formula, functional, remark, interlayer binding energy [meV/Å²], d_interlayer [Å], interfacial dipole step ΔV [eV]
SnSe/SnS2 heterobilayer, r2SCAN+rVV10, "unreliable, as it has next to no gap", 18.5, 3.26, -0.632
ZrSe2/MoxW1−xS2 (x = 0.5) heterobilayer, r2SCAN+rVV10, -, 15.6, 3.42, 0.0347
MgCl2/ZrNI heterobilayer, r2SCAN+rVV10, -, 11.1, 3.62, -0.0618
ScOBr/ZrNI heterobilayer, r2SCAN+rVV10, -, 11.5, 3.66, 0.00182
PtSTe on HfS2, r2SCAN+rVV10, "unreliable, as it has next to no gap", 14.7, 3.56, -0.209
In2Se3-oct/BiBrTe heterobilayer, r2SCAN+rVV10, -, 12.6, 3.58, 0.191
SiH/MoSe2 heterobilayer, r2SCAN+rVV10, -, 9.85, 2.76, -0.0334
CF on HfS3, r2SCAN+rVV10, -, 14.6, 3.04, -0.0610
YOI on GaGeTe, r2SCAN+rVV10, -, 11.2, 3.91, -0.0636
Sb2Te2Se/SnSe2 heterobilayer, r2SCAN+rVV10, "unreliable, as it has next to no gap", 14.1, 3.55, -0.160
WSe2 on ZrS3, r2SCAN+rVV10, -, 17.3, 3.47, -0.0108
PtSSe/WSTe heterobilayer, r2SCAN+rVV10, -, 16.3, 3.74, 0.143
SiH on GeH, r2SCAN+rVV10, -, 5.35, 1.97, -0.0256
WTe2/PdS2 heterobilayer, r2SCAN+rVV10, -, 16.8, 3.48, -0.0724
HfSe3/GaS heterobilayer, r2SCAN+rVV10, -, 14.5, 3.53, -0.00655
PtSeS on HfSeS, r2SCAN+rVV10, -, 14.3, 3.29, 0.0371
MoxW1−xTe2 (x = 0.25)/MoTe2 heterobilayer, r2SCAN+rVV10, -, 17.1, 3.90, 0.0107
MgPSe3/WSe2 heterobilayer, r2SCAN+rVV10, -, 14.5, 3.57, -0.0459
SnS2/GeBi2Te4 heterobilayer, r2SCAN+rVV10, -, 13.5, 3.48, 0.186
WSe2/HfNI heterobilayer, r2SCAN+rVV10, -, 16.4, 3.71, 0.0640
MgAl2S4 on HfS2, r2SCAN+rVV10, -, 12.9, 3.38, -0.0841
CaI2/HfS2 heterobilayer, r2SCAN+rVV10, -, 10.0, 3.61, -0.0664
SnO/Bi2Te2S heterobilayer, r2SCAN+rVV10, -, 12.0, 3.86, -0.0763
AlOCl/InSe heterobilayer, r2SCAN+rVV10, -, 10.2, 3.46, -0.0871